uncovered Ir(111) surface, reaction MoCl5 → MoCl4* + Cl* (dissociative adsorption), 1.02 nm² cell by transition-state theory on r2SCAN+rVV10 (remark: this method missed its lab check on barriers) → log10 k (s⁻¹) for barrier crossing from the adsorbed state, 100 °C 11.3, log10 k (s⁻¹) for barrier crossing from the adsorbed state, 200 °C 11.6, log10 k (s⁻¹) for barrier crossing from the adsorbed state, 300 °C 11.8, log10 k (s⁻¹) for barrier crossing from the adsorbed state, 400 °C 12.0